Simulation summary

Formula  Space group  Case  Theory  Result
Fe2Ru4InGa  P4/mmm  -  SevenNet-l3i5 (machine-learned potential)  elastic constant C44 65.81 GPa; VRH Poisson's ratio 0.377; longitudinal sound speed in the polycrystalline material 5.106 km/s; polycrystalline transverse sound velocity 2.271 km/s; elastic Debye temperature θ_D 313.8 K
Ag7Al  Fmmm  -  r2SCAN  cell length a 5.788 angstrom; b 8.155 angstrom; c lattice constant 11.51 angstrom; crystal density 9.558 g/cm³; avg. NN distance r_NN 2.830 angstrom
In2Ga5PSb6  R3m  using the In2Ga5PAs6 cell parameters  LDA  density of states within about 0.4 eV of the Fermi energy 0.070 states/eV per atom
AgAl5  P-3m1  -  MS-PBEl  atomic volume 16.5 Å^3/atom
Co3Sb  Pm-3m  -  PBEsol  elastic constant C44 145.7 GPa; VRH Poisson's ratio 0.270; longitudinal sound speed in the polycrystalline material 6.144 km/s; polycrystalline transverse sound velocity 3.446 km/s; elastic Debye temperature θ_D 497.9 K
C14H14N4S6  P-1  -  rVV10  formation energy -0.07 eV/atom
ordered Nb0.5Ta0.5SSe  C2/m  -  TM  density of states within about 0.2 eV of the Fermi energy 0.548 states/eV per atom
MnRh2Ga  I4/mmm  using the VRh2Ga cell parameters  TPSS  density of states within about 0.2 eV of the Fermi energy 0.864 states/eV per atom; mean carrier speed at the Fermi energy 3.029 10⁵ m/s; spin polarization near the Fermi level 57.13 %; largest on-site spin moment 3.185 Bohr magnetons